Calculated properties

SevenNet-l3i5 (machine-learned potential) predicts that SnNiPt3Co3 (Amm2) has a softest optical mode frequency at q = 0 (negative if unstable) of 68.88 cm⁻¹.